formula; case; functional; remark; log10 of the rate constant of crossing the barrier in s⁻¹ (from the adsorbed state, 300 °C); log10 of the rate constant of crossing the barrier in s⁻¹ (from the adsorbed state, 400 °C)
La₂O₃ (0001) (hexagonal, hydroxylated, 10.0 OH/nm²); "reaction O-Ta(NMe2)4* + H2O → O-Ta(NMe2)3(OH)* + HNMe2 (co-reactant's ligand exchange; following O-H* + Ta(NMe2)5 → O-Ta(NMe2)4* + HNMe2; the grafted Ta is bonded to one O of the surface), surface supercell of 1.20 nm²"; transition-state theory on HSE06-D3(BJ)//r²SCAN+rVV10; "r2SCAN+rVV10 missed its lab check on barriers; a higher saddle may lie on the way; the barrier may be largely the molecule's release from another site"; 5.1; 6.3